Calculated properties

LAK on r2SCAN geometries predicts that an In atom (neighbours O at 2.09, 2.12, 2.21, 2.23 and 2.26 Å; H at 2.04 Å; nearest metal Ga at 3.01 Å; 2.04 Å from the defect) at interstitial H (charge 0; as H on metal; nearest metals Zn at 1.8 Å, In at 2.0 Å, Zn at 3.1 Å, In at 3.1 Å and Zn at 3.1 Å) in non-crystalline In–Ga–Zn oxide with [In]:[Ga]:[Zn] = 4:2:3 (remark: a learned potential made the glass; the structure isn't a minimum in HSE06; the isotropic part lacks core polarization; this form is never the stable one in HSE06) has a ¹¹⁵In isotropic hyperfine coupling constant of -26.0 MHz, a weakest principal hyperfine coupling to the indium-115 nucleus of 26.0 MHz, a ¹¹⁵In A-tensor principal value (middle by absolute value) of -49.0 MHz and a strongest principal hyperfine coupling to the indium-115 nucleus of -53.0 MHz. r2SCAN meta-GGA gives an In atom (neighbours O at 2.05, 2.09, 2.10, 2.20 and 2.23 Å; nearest metal Ga at 3.07 Å; 3.52 Å from the defect) at interstitial H (charge 0; as H on metal; nearest metals Zn at 1.7 Å, Zn at 1.7 Å, Ga at 3.0 Å, Zn at 3.3 Å and In at 3.4 Å) in low-density amorphous structure of InGaZnO₄ at 5.53 grams per cubic centimetre (remark: a learned potential made the glass; the structure isn't a minimum in HSE06; this method's Ga and In couplings were 30 to 70% too small in two measured radicals; the isotropic part lacks core polarization; this form is never the stable one in HSE06) a ¹¹⁵In isotropic hyperfine coupling constant of -25.3 MHz, a weakest principal hyperfine coupling to the indium-115 nucleus of -24.8 MHz, a ¹¹⁵In A-tensor principal value (middle by absolute value) of -25.1 MHz and a strongest principal hyperfine coupling to the indium-115 nucleus of -25.9 MHz.